| Compound | Symmetry | Theory | Result |
|---|---|---|---|
| Ag$_{2}$Zn | C2/c | r2SCAN | plasma energy 8.07 eV; root-mean-square Fermi velocity 12.8 ×10⁵ m/s; ρ$_{0}$ × λ 10.2 ×10⁻¹⁶ Ω m²; ω$_{p}$,min 7.67 eV; highest plasma frequency ω$_{p}$ in any direction 8.68 eV; resistivity × MFP along the best axis 9.23 ×10⁻¹⁶ Ω m² |
| Ta$_{2}$Ni$_{5}$ | Ibam | r2SCAN | plasma energy 2.52 eV; root-mean-square Fermi velocity 1.77 ×10⁵ m/s; ρ$_{0}$ × λ 15.4 ×10⁻¹⁶ Ω m²; ω$_{p}$,min 2.12 eV; highest plasma frequency ω$_{p}$ in any direction 2.92 eV; resistivity × MFP along the best axis 12.9 ×10⁻¹⁶ Ω m² |
| ScPdAgAl | F-43m | r2SCAN | plasma energy 5.13 eV; root-mean-square Fermi velocity 5.85 ×10⁵ m/s; ρ$_{0}$ × λ 11.3 ×10⁻¹⁶ Ω m² |
| Mg4IrAu2 | R-3m | r2SCAN | plasma energy 5.27 eV; root-mean-square Fermi velocity 7.18 ×10⁵ m/s; ρ$_{0}$ × λ 13.1 ×10⁻¹⁶ Ω m²; ω$_{p}$,min 4.52 eV; highest plasma frequency ω$_{p}$ in any direction 5.61 eV; resistivity × MFP along the best axis 11.9 ×10⁻¹⁶ Ω m² |
| CaPt$_{6}$Ga$_{4}$ | P-6m2 | r2SCAN | plasma energy 3.81 eV; root-mean-square Fermi velocity 5.39 ×10⁵ m/s; ρ$_{0}$ × λ 19.8 ×10⁻¹⁶ Ω m²; ω$_{p}$,min 3.14 eV; highest plasma frequency ω$_{p}$ in any direction 4.10 eV; resistivity × MFP along the best axis 17.5 ×10⁻¹⁶ Ω m² |
| RhPtBi2 | P-3m1 | r2SCAN | plasma energy 6.32 eV; root-mean-square Fermi velocity 8.16 ×10⁵ m/s; ρ$_{0}$ × λ 10.4 ×10⁻¹⁶ Ω m²; ω$_{p}$,min 5.71 eV; highest plasma frequency ω$_{p}$ in any direction 6.60 eV; resistivity × MFP along the best axis 9.68 ×10⁻¹⁶ Ω m² |
| 312 MAX phase Ti$_{3}$GeC$_{2}$ | - | r2SCAN | plasma energy 4.26 eV; root-mean-square Fermi velocity 5.10 ×10⁵ m/s; ρ$_{0}$ × λ 15.6 ×10⁻¹⁶ Ω m²; ω$_{p}$,min 4.03 eV; highest plasma frequency ω$_{p}$ in any direction 4.37 eV; resistivity × MFP along the best axis 14.9 ×10⁻¹⁶ Ω m² |
| Rb$_{4}$KCe$_{3}$Se$_{8}$ | R-3m | r2SCAN+rVV10 | plasma energy 0.08 eV; root-mean-square Fermi velocity 0.07 ×10⁵ m/s; ρ$_{0}$ × λ 669 ×10⁻¹⁶ Ω m²; ω$_{p}$,min 0.01 eV; highest plasma frequency ω$_{p}$ in any direction 0.09 eV; resistivity × MFP along the best axis 454 ×10⁻¹⁶ Ω m² |